With MS-B86bl, we obtain for iridium replacing platinum (IrPt) in Rh2Pt (space group P-3m1, No. 164) (1 in every 9 substituted) (remark: doubtful: it includes the strain energy of another functional's geometry) an energy of substitution of 0.11 eV.
Calculations on phosphorus replacing sulfur (PS) (site 1 of 2) in GaAlS3 (space group R32, No. 155) (1 in every 24 substituted) with r²SCAN yield an energy of substitution of 2.37 eV.
With GAM, we obtain for tantalum replacing zirconium (TaZr) (site 2 of 3) in Zr2S3 (space group P-31c, No. 163) (1 in every 16 substituted) (remark: doubtful: it includes the strain energy of another functional's geometry) an energy of substitution of 2.14 eV.
With LDA, we obtain for Ge substituting for P in CsRbCd2P2 (space group P-3m1) (1 in 8) (remark: doubtful: it includes the strain energy of another functional's geometry) an energy of substitution of 1.29 eV.